Calculated properties

PET-OMat-S (machine-learned potential) predicts that Ru12Al2Ga (I4/m) has an enthalpy of formation of 0.0 eV atom⁻¹. B1WC gives FePSe (P21/c) (-0.75% uniaxial strain along [001]) a calculated lowest direct band-gap energy E_dir of 1.641 eV. SOGGA predicts that CaAg6Ge2 (P4/mmm) has a cell volume per atom of 18 A^3/atom. HSE06 gives ZnMnO3 (Cmcm) a largest local spin magnetic moment μ_spin of 2.705 μB. optPBE-vdW predicts that AlFe2BiO6 (P4/mmm, No. 123) has a density of states within about 0.2 eV of the Fermi energy of 0.495 states/eV per atom, a spin polarization near the Fermi level of -38.89 % and a largest local spin magnetic moment μ_spin of 2.508 μB. OFR2 gives Ag4Pt5 (I4/mmm, No. 139) a density of states within about 0.2 eV of the Fermi energy of 0.609 states/eV per atom. HSE06 gives Ag2HgGeS2Te2 (Aem2) a calculated lowest direct band-gap energy E_dir of 1.039 eV and a median optical excitation energy of 4.348 eV. TM predicts that VIn3O7 (R3m, No. 160) (-2% biaxial strain in the (0001) plane) has a calculated energy gap of 2.7 eV.